With ωB97X-D3(BJ), we obtain for the protonolysis reaction ZrCl₃F(g) + HF(g) → ZrCl₂F₂(g) + HCl(g) a first reactant's reacting Zr–Cl bond length of 2.32 angstrom, a Zr–Cl Mayer bond order in the first reactant (reacting bond) of 1.09, a Zr Hirshfeld charge (first reactant) of 0.74 e, a d(H–F) of the reacting bond in the second reactant of 0.93 angstrom and a second-reactant Mayer bond order for the H–F bond that undergoes reaction of 0.97.

Calculations on diffusion of the pair of substitutional La and a vacancy on Hf sites along the (100) twin boundary in monoclinic HfO2 (in the -5 charge state) with HSE06 hybrid DFT (remark: the same calculation in r2SCAN missed its lab check; no finite-size charge correction) yield a migration barrier E_m, [010] direction of 3.60 eV, a migration barrier E_m, [001] direction of 3.51 eV and an excess migration barrier over bulk for the easiest direction of -0.06 eV.

With r2SCAN+rVV10, we obtain for a neutral P atom on C's site in 4H-SiC(112̄0) with hydrogen surface termination (cell area 1.07 nm²) (remark: its k-points omit Γ, so the gap may be too wide) a highest occupied level of the slab (with P in the fifth atomic layer, relative to vacuum) of -2.66 eV, a lowest unoccupied level of the slab (with P in the fifth atomic layer, relative to vacuum) of -2.09 eV, a highest occupied level of the slab (with P in the top atomic layer, without that site's H, relative to vacuum) of -5.60 eV and a lowest unoccupied level of the slab (with P in the top atomic layer, without that site's H, relative to vacuum) of -2.10 eV.

With HSE06 ΔSCF on r2SCAN geometries, we obtain for Li on Be's site next to a vacancy of O in wurtzite BeO (P63mc) (charge -1, atom: O with 3 Be at 1.58 Å and 1 Li at 1.83 Å, 1.8 Å from the defect) (remark: such values missed their lab check) an O 1s XPS chemical shift relative to the defect-free host of -1.54 eV.

With r2SCAN on PBEsol geometries, we obtain for randomly distributed Sb_Si substitutional defects in titanium disilicide (Fddd) (concentration 4% on the silicon sublattice, 2.9 per 100 sites overall) an approximate Ti share of the projected DOS at the Fermi level of 82 %, an approximate Si share of the projected DOS at the Fermi level of 17 % and an approximate Sb share of the projected DOS at the Fermi level of 1 %.

Calculations on C_O + H near the a-Al₂O₃/bixbyite-In₂O₃(001) interface (at a depth of 2.5 Å from interface 1 in bixbyite In₂O₃) with HSE06 hybrid DFT (remark: one site in one model; the passivant doesn't stay bonded at the defect; its depth differs with its charge; this method missed its lab check) yield an isotropic hyperfine coupling constant A_iso of the 115In nucleus with the most spin density, charge state +4 of 4807.8 MHz.

Calculations on the metal atom (of those within 4 Å) whose 1s level changes most at an O vacancy (charge +2) in In-Ga-O in the amorphous phase (In:Ga at. ratio 2:1) with LAK ΔSCF on r2SCAN geometries (remark: not checked against measurements; a learned potential made the glass; without the cell's charged background, about 0.2 eV higher per unit of positive charge; some sites aren't minima in HSE06; some sites include a lasting rearrangement of the glass) yield an average Ga 2p binding energy shift for 14 sites occupied by Ga, with respect to the Ga average in the defect-free film of 0.25 eV, a lowest Ga 2p chemical shift from the mean gallium binding energy in the defect-free film (14 sites where the atom is gallium) of -0.23 eV and a highest Ga 2p core-level shift among 14 Ga sites, relative to the mean Ga 2p binding energy of the defect-free film of 0.62 eV.

With HSE06 on r2SCAN geometries, we obtain for an In atom (bonded to 5 O; 2.63 Å from the defect) at an O vacancy (charge +2; the missing O was bonded to 3 In and 1 Ga; nearest metals Ga at 2.3 Å, In at 2.6 Å, In at 2.6 Å, In at 2.6 Å and Zn at 2.7 Å) in amorphous In-Ga-Zn-O (In:Ga:Zn = 4:1:1) (remark: such values missed their lab check, which had only other elements; a learned potential made the glass) a ¹¹⁵In quadrupolar coupling constant C_Q of 280 MHz.

With detailed balance with unit sticking on RPBE//rev-vdW-DF2, we obtain for adsorbed SiH₃Br on the silicon-terminated (210) surface of HfSi (indexed with b < c < a) (remark: the same calculation in rev-vdW-DF2 missed its lab check on binding energies; some starts fell apart, so it may be short-lived) a common logarithm of the desorption rate coefficient k_des in s⁻¹ at 200 °C of 8.2, a common logarithm of the desorption rate coefficient k_des in s⁻¹ at 300 °C of 9.7 and a common logarithm of the desorption rate coefficient k_des in s⁻¹ at 400 °C of 10.7.

Calculations on decohesion at a (100) layer of tellurium atoms substituting for copper in copper (Fm3̄m) (3.92 Te atoms/nm² (1 per 4 primitive surface cells), charge-neutral supercell, cleaved between atomic layers 1.79 Å apart, Te on the relaxed cleavage surface) with r2SCAN meta-GGA yield a Bader charge on Te of -0.28 e, a d_min(Te-Cu) of 2.687 angstrom and a z(Te) − z(topmost host atom) of 0.91 angstrom.

With HISS, we obtain for a regular silicon-silicon bond near the interface of SiO₂ on Si₀.₅Ge₀.₅(001) biaxially strained to match silicon (1.6 Å into the Si0.5Ge0.5 from interface 1, total charge 0, reaction: Si-Si + HCl → Si-Cl + H-Si) (remark: one path at one site in one model; not checked against measurements) an energy of the final state relative to the initial state of 0.51 eV.

Calculations on a manganese interstitial (Mnᵢ) in silicon carbodiimide nitride (Aea2) (each chemical potential set to the energy per atom of the pure element) with HSE06 hybrid DFT (remark: a lower state may be missing; a hybrid suits this metal reservoir poorly; not checked against measurements) yield a formation energy in the -2 charge state with the Fermi level at the valence band maximum of 10.20 eV.

With RPBE//r2SCAN+rVV10, we obtain for the reaction O-Si(NMe2)3* + H2O → O-Si(NMe2)2(OH)* + HNMe2 (co-reactant's ligand exchange; following O-H* + Si(NMe2)4 → O-Si(NMe2)3* + HNMe2; the grafted Si is bonded to one O of the surface) on (101) face of α-cristobalite (SiO₂) bearing 4.9 single silanols (≡Si–OH) per square nanometre (cell area 1.63 nm²) (remark: r2SCAN+rVV10 missed its lab check on barriers) an E_act (adsorbed reactants → TS) of 1.39 eV, a ΔE_TS (vs. separated reactants) of 1.06 eV and an E(TS) − E(adsorbed products) of 1.79 eV.

Calculations on the protonolysis reaction WCl₆(g) + PH₃(g) → W(PH₂)Cl₅(g) + HCl(g) with r2SCAN-D4//ωB97X-D3(BJ) (remark: the same calculation in ωB97M-V missed its lab check on transition metals' reaction enthalpies) yield a 298 K reaction enthalpy of 67.7 kJ mol⁻¹.

With LC-ωPBE-D3(BJ)/SMD//B3LYP-D4, we obtain for the aqueous cleavage of the Ge-H bond of GeH3-H by F⁻ with NH4⁺ (3 additional explicit water molecules, 1 M preassociated etchant, direct pathway without adduct formation) (remark: this method missed its lab check; ωB97M-V's barriers for Ge and SiGe are far above those from measured etch rates) a Gibbs free energy of activation ΔG‡ at 25 °C for the greatest climb from the reactants or any previously reached minimum of 155.0 kJ mol⁻¹ and a per-bond log10 TST rate (rate in s⁻¹) for 1 M preassociated etchant at T = 25 °C of -14.4.

Calculations on an O atom (bonded to 1 In, 1 Ga and 1 Zn at 1.83 to 2.19 Å) in amorphous In-Ga-Zn-O (In:Ga:Zn = 2:1:1) (defect-free, melt-quenched sample 8) with HSE06 on r2SCAN geometries (remark: such values missed their lab check; a learned potential made the glass; the sign means little, as η is near 1) yield a ¹⁷O C_Q of 3.65 MHz.

Calculations on zirconium-site cobalt (Co_Zr) in monoclinic zirconia (charge -2, spin 3/2, about C1 symmetry, nucleus: O with 3 Zr at 2.11 to 2.21 Å and 1 Co at 2.23 Å, 2.23 Å from the atom with the most spin) with r2SCAN on HSE06 geometries (remark: in a test radical the isotropic part was over 25% off the all-electron value) yield a ¹⁷O isotropic hyperfine coupling constant of -10.6 MHz and a ¹⁷O dipolar hyperfine coupling T (A∥ = a_iso + 2T) of -2.24 MHz.

Calculations on O on As's site next to Si on As's site in zinc-blende GaAs (F-43m) (charge -1, spin 1/2, about C1 symmetry, nucleus: As with 4 Ga at 2.44 to 2.47 Å, 2.47 Å from the atom with the most spin) with HSE06 hybrid DFT (remark: this charge is never the stable one) yield a net unpaired spin inside the atomic Voronoi polyhedron of 0.054 electrons, a s contribution to the site's PAW-sphere spin magnetisation of 0.005 electrons, a l = 1 component of the spin population in the atom's PAW sphere of 0.019 electrons and a d-projected spin magnetization within the atom's PAW sphere of 0.002 electrons.

Calculations on a surface Pt atom (bonded to 9 Pt, and to C of the adsorbate; 0.2 Å above the adsorbate-free surface's top heavy atom; one of 6 alike) beside reacted dicobalt hexacarbonyl tert-butylacetylene (split into C12H9Co2O6 (on Pt) and H (on Pt)) on adsorbate-free Pt(111) (θ = 0.94 nm⁻²) with PBEsol ΔSCF on r2SCAN+rVV10 geometries (remark: its lab check passed, but had no case like this; other products may be lower) yield an E_B(Pt 4f7/2) (E_F = 0, calibrated to one experimental line) of 71.49 eV and a binding energy offset of the platinum 4f7/2 photoemission peak from the substrate's own peak of 0.43 eV.

Calculations on ferroelectric t-PbTiO₃(001) (space group P4mm) between O-terminated IrO₂(110) electrodes in short circuit (11 cation planes thick, ending in TiO2, rutile IrO2 strained to fit the film, abrupt single-domain model, at the interface that the polarization points away from) with r2SCAN+rVV10 (remark: not checked against measurements; an electrode reconstructed; the film reconstructed here) yield a density of atomic contacts across the interface between film-side Ti and electrode-side Ir of 10.6 per nm², a minimum distance between Ti in the film and Ir in the electrode of 3.34 angstrom and an average Ti–Ir contact length (Ti in the film, Ir in the electrode) of 3.46 angstrom.

With HSE06 hybrid DFT, we obtain for a C dangling bond (backed by three C, a C on a Si site of the top layer) with Sb in place of the C near the interface of SiO2 on the polar faces of 4H-SiC (model 4) (1.1 Å into the 4H-SiC from interface 1, the Si face, (0001), of 4H-SiC against SiO2) (remark: one site in one model; one charge is only metastable; this method missed its lab check) a +2/+1 trap level above the valence band edge of 4H-SiC of -0.82 eV and a +1/0 trap level above the valence band edge of 4H-SiC of -0.03 eV.

With harmonic transition-state theory on r2SCAN+rVV10//rev-vdW-DF2, we obtain for the reaction CH3C(CH2)CH2* → tmm* + H* on Al-terminated NiAl(100) (tmm: trimethylenemethane) (remark: the same calculation in rev-vdW-DF2 missed its lab check on barriers) a log10 of the forward rate constant in s⁻¹ at 200 °C of 5.3, a log10 of the forward rate constant in s⁻¹ at 300 °C of 6.7, a log10 of the forward rate constant in s⁻¹ at 400 °C of 7.6 and a common logarithm of the rate constant of the back reaction in s⁻¹ per site, at 300 °C and unit coverages of -0.9.

Calculations on B on Si's site next to Mg on Si's site in 4H-SiC (P63mc) (on the quasi-cubic site of Si and the quasi-cubic site of Si, net spin 3 μB at charge 0 and 2 μB at charge -1, in a metastable form at charge -1) with HISS (remark: the spin is unsure; such values missed their lab check) yield a vertical emission energy for radiative capture of an electron by the defect in charge state 0 of 2.41 eV, a vertical photoionization energy for electron emission from charge state -1 of 3.18 eV, an E_em^vert (h⁺ capture, initial q = -1) of 0.50 eV and an E_opt (vertical), hole photoionization to the valence band from charge 0 of 1.27 eV.

Calculations on a Ga atom (bonded to 3 N at 1.97 to 2.02 Å; 1.9 Å from the defect's centre; 3.4 Å into the Al0.25Ga0.75N from the interface at the Ga face (0001) of Al0.25Ga0.75N) at an N vacancy (charge 0; spin moment 1 μB; 4.0 Å into the Al0.25Ga0.75N from the interface at the Ga face (0001) of Al0.25Ga0.75N) in a stack of Al₂O₃-covered Al₀.₂₅Ga₀.₇₅N(0001) with r2SCAN ΔSCF on HSE06 geometries (remark: atoms' shifts narrowly missed their lab check; one small model of the interface; the glass has partly ordered; the mean of any spin-split line) yield a Ga 2p BE shift vs. the same atom without the defect of -0.41 eV.

Calculations on polar o-HfO₂ co-doped on the cation sublattice with Y (6.25%) and W (3.12%) (zero stress, one Hf₂₉Y₂WO₆₄ SQS supercell, coherent switching, oxygen moving across the cation planes, Pbcm pathway) with HSE06 on r2SCAN+rVV10 geometries yield a computed energy gap (at the transition state) of 3.88 eV.

Calculations on (Ba, Zr) co-substituted perovskite SrTiO₃ (1 Ba on Sr sites and 1 Zr on Ti sites per 8 formula units) (one quasi-random cell, stress-free, space group R3, pseudocubic axes a ≤ b ≤ c) with PBEsol on r2SCAN+rVV10 geometries (remark: not checked against measurements) yield a mean Z*_aa(Sr) of 2.56 e, a bb component of the Born effective charge tensor averaged over Sr sites of 2.56 e, a mean Sr Born charge Z* parallel to the c axis of 2.56 e, a mean Z*_aa(Ba) of 2.72 e, a bb component of the Born effective charge tensor averaged over Ba sites of 2.72 e and a mean Ba Born charge Z* parallel to the c axis of 2.72 e.

With PBE0-D3(BJ)/SMD//B3LYP-D4 with no outer waters, we obtain for the aqueous equilibrium [La(H2O)9]³⁺ + Br⁻ ⇌ [LaBr(H2O)7]²⁺ + 2 H2O (remark: the same calculation in ωB97M-V/SMD missed its lab check; the method's mean absolute error on like measurements is 10.0 log units) a base-10 logarithm of the binding constant K at 25 °C of 2.0.

Calculations on phosphorus-site bismuth (Bi_P) in zincblende gallium phosphide (each chemical potential set to the energy per atom of the pure element) with r2SCAN with HSE06 band edges (remark: not checked against measurements) yield a formation energy with the Fermi level at midgap of 1.95 eV and a ground-state defect charge for E_F − E_V = E_g/2 of 0.00 e.

Calculations on F-43m ZnTe with [Al_Zn] = 1.1×10²¹ cm⁻³ (6.25% of Zn sites) (regular array of uncharged dopant atoms, r2SCAN+rVV10-optimized cell of the undoped host, spin-orbit effects omitted) with LAK on r2SCAN geometries (remark: not checked against measurements) yield a VBM shift upon doping, with host-core alignment of -0.094 eV, a retained spectral weight at the valence band maximum (VBM) of 97 %, an aluminum character of the valence band edge of 0.3 %, a host-core-aligned shift of the conduction band minimum (CBM) with doping of -0.117 eV, a CBM spectral weight of 95 % and an Al contribution to the conduction band minimum of 6.0 %.

With r2SCAN with half a core hole, we obtain for an O atom (of a hydroxyl; neighbours Zn at 1.96 Å (which has 4 O), Zn at 1.96 Å (4 O), Zn at 2.19 Å (5 O); H at 0.978 Å; 0.98 Å from the defect) at interstitial H (charge +1; as a hydroxyl; nearest metals Zn at 2.4 Å, Zn at 2.5 Å, Zn at 2.5 Å, In at 2.6 Å and In at 3.0 Å) in amorphous In-Ga-Zn-O (In:Ga:Zn = 2:1:2) (spectrum broadened by 1 eV, photon energies calibrated using the experimental ZnO peak) (remark: such values missed their lab check; a learned potential made the glass; includes a lasting rearrangement of the glass) a X-ray absorption onset E_onset at the O K edge (0.25 Mb criterion) of 534.62 eV, an O K-edge XAS intensity-weighted average energy (IWAE, 528–548 eV) of 540.34 eV, a X-ray absorption peak energy E_p (O K edge, 1st of 3 peaks) of 538.0 eV, a hν at the 2nd of 3 O K-edge absorption maxima of 539.7 eV and an O K-edge absorption peak energy (3rd of 3 peaks) of 545.0 eV.

Calculations on the transition state of the gas-phase abstraction Mo(PhMe)2 + CH3 → Mo(cyclo[C(CH2)CHCHCHCHCH])(PhMe) + CH4 (doublet-state reaction) with ωB97X-D3(BJ) yield a length of the breaking C–H bond of 1.31 angstrom, a C–H Mayer BO (bond being broken) of 0.55, an interatomic distance R(C-H) of the incipient bond of 1.39 angstrom and a C–H Mayer bond order (forming bond) of 0.51.

With PW6B95-D3(BJ)//ωB97X-D3(BJ), we obtain for the vapor-phase conversion of MoO₂I₂ and TiCl₄ into MoO₂ClI and TiCl₃I by exchange of ligands (remark: not checked against measurements) a 298 K reaction enthalpy of 11.5 kJ mol⁻¹.